DFT results

## Sn2 Ta1 (100) surface in Fddd, no. 70, 8.4 Å thick film
HSE results
work function: 4.15 eV

## Ge2 W1 (100) surface in Pnma, no. 62, 9.5 Å thick film
GGA-PBEsol results
work function: 4.96 eV

## Fe2 Mo1 (10$\bar{1}$0) surface in P6$_3$/mmc, no. 194, 4.0 Å thick film
HSEsol results
remark: doubtful
work function: 4.29 eV

## P2 Sr3 (10$\bar{1}$0) surface in P$\bar{3}$m1, no. 164, 13.2 Å thick film
WC results
work function: 3.48 eV

## Cu1 Mo1 Pt2 (110) surface in P4/mmm, no. 123, 5.8 Å thick film
HSE results
work function: 4.90 eV

## Ni1 Si1 Ta1 (10$\bar{1}$0) surface in P$\bar{6}$2m, no. 189, 15.9 Å thick film
HISS results
work function: 3.71 eV

## Ge1 La1 Ru2 Si1 (100) surface in I4mm, no. 107, 6.3 Å thick film
r2SCAN+SOC results
work function: 4.07 eV

## Mo1 N1 Zr1 (101) surface in P4/nmm, no. 129, 11.8 Å thick film
HSE results
work function: 4.09 eV

## Ni3 Pd1 (11$\bar{2}$0) surface in R$\bar{3}$m, no. 166, 3.9 Å thick film
LDA+SOC results
work function: 4.99 eV

## Ag5 Cu2 (100) surface in C2/m, no. 12, 14.2 Å thick film
r²SCAN results
work function: 4.25 eV

## Fe1 Ta1 Te2 in P3m1, no. 156, two-dimensional (2D) nanosheet, 3-layer-thick film
rVV10 results
work function: 4.48 eV

## La1 O3 (100) surface in Cmcm, no. 63, 10.1 Å thick film
r²SCAN results
work function: 3.56 eV

## Pt5Zn in P4/mmm, (101) surface, 10.7 Å film
GGA-PBEsol results
work function: 5.16 eV

## Bi3 Sr2 (001) surface in Pnna, no. 52, 6.6 Å thick film
GGA-PBEsol results
work function: 3.53 eV

## Ti2CuH2 in I4/mmm, (100) surface, 9.3 Å film
r²SCAN results
work function: 3.83 eV

## Au1 Ca2 Pt1 (010) surface in Amm2, no. 38, 5.8 Å thick film
r²SCAN results
work function: 3.05 eV

## Sr2MgIn2 in P4/mbm, (100) surface, 11.9 Å film
GGA-PBEsol results
work function: 2.70 eV

## As2 Ti6 Zn1 (10$\bar{1}$0) surface in P$\bar{6}$2m, no. 189, 11.9 Å thick film
SCAN+rVV10 results
work function: 3.93 eV

## B1 Ir1 (010) surface in Pnma, no. 62, 5.7 Å thick film
GGA-PBEsol results
work function: 5.15 eV

## Hf3Ir2RhAl3 in P-62m, (10-10) surface, 12.4 Å film
r²SCAN results
work function: 4.22 eV

## As1 Pd2 Te1, thin film exposing the (11$\bar{2}$0) face, ~8 Å thick, outermost Te replaced by Se
HSE12s results
work function: 5.16 eV

## Hf1 Mn6 Sn6 (10$\bar{1}$1) surface in P6/mmm, no. 191, 4.1 Å thick film
r²SCAN results
remark: doubtful
work function: 4.31 eV

## Nb1 Ta3 V1 (010) surface in C2/m, no. 12, 6.8 Å thick film
HSE results
work function: 4.83 eV

## Fe4Pt2Pd2Ni, (100) film, about 11 Å thick (on the ordered crystal's own axes), with Ag for the outermost Pd
GGA-PBEsol results
work function: 4.37 eV

## Al2 Cu4 Ni1 (010) surface in Cm, no. 8, 5.4 Å thick film
HSE results
work function: 4.33 eV

## Bi1 Ga1 Sn2 (110) surface in I$\bar{4}$2d, no. 122, 9.1 Å thick film
GGA-PBEsol results
work function: 4.16 eV

## Co1 Ge1 Sn1 (110) surface in F$\bar{4}$3m, no. 216, 10.4 Å thick film
GGA-PBEsol results
work function: 4.58 eV

## face-centered cubic Zr (110) surface, 14.2 Å thick film
HSE results
work function: 3.15 eV
experiment: Zr (P63/mmc): work function = 4.21 eV (polycrystal, thermionic)

## Ca1 Mg1 Y1 Zn1 (110) surface in P4mm, no. 99, 7.6 Å thick film
LDA results
work function: 3.30 eV

## half-Heusler ZrNiBi (110) surface, 11.0 Å thick film
SCAN+rVV10 results
work function: 4.20 eV

## Al1 In2 Zr3 (110) surface in P4/mmm, no. 123, 6.5 Å thick film
r2SCAN+SOC results
work function: 3.86 eV

## Ga1 Rh1 Se3, substitutional Sn impurity at the Ga site (Sn$_\text{Ga}$) in a sheet, 1/4 substitution
r2SCAN+D3(BJ) results
work function: 5.14 eV